{"compound": "Pr4N3", "space_group": "#166", "system": "(01-15) slab", "method": "DFT (r2SCAN)", "E_surf [J/m2]": 0.91}
{"compound": "ScGe2 (scandium digermanide)", "space_group": "#63", "system": "(151) slab", "method": "DFT (LDA)", "E_surf [J/m2]": 1.37}
{"compound": "AlNdCaO4", "space_group": "#63", "system": "(010) slab", "method": "r2SCAN+rVV10", "E_surf [J/m2]": 1.35}
{"compound": "Sn2AlZr5", "space_group": "#140", "system": "(112) slab", "method": "DFT (r2SCAN)", "E_surf [J/m2]": 1.72}
{"compound": "Cu2InAlSeS3", "space_group": "P1", "system": "(010) surface", "method": "DFT (r2SCAN)", "E_surf [J/m2]": 0.48}
{"compound": "Pd2Se3", "space_group": "Pbcn", "system": "(100) surface", "method": "r2SCAN+rVV10", "E_surf [J/m2]": 0.66}
{"compound": "NaBiGeTe3", "space_group": "P3m1", "system": "(10-13) surface", "method": "r2SCAN+rVV10", "E_surf [J/m2]": 0.38}
{"compound": "Pt2CsP2", "space_group": "#12", "system": "(001) slab", "method": "DFT (r2SCAN)", "E_surf [J/m2]": 0.33}